Computed values

Q: What does r2SCAN with HSE06 band edges give for the tellurium self-interstitial in BaTe₄O₉ [#15] (remark: further charges may be stable)?
A: The unpaired electrons (charge +4) is 0.00, the unpaired electrons (charge +2) is 0.00, the unpaired electrons (charge +1) is 1, the unpaired electrons (charge 0) is 0.00, the unpaired electrons (charge -2) is 0.00 and the unpaired electrons (charge -4) is 0.00.

Task: estimate the r2SCAN with HSE06 band edges result for interstitial Sr in Sr2Ge3O8 [C2/m] (in the growth that favours it most) (remark: further charges may be stable).
Answer: formation energy with Fermi level in mid gap 3.56 eV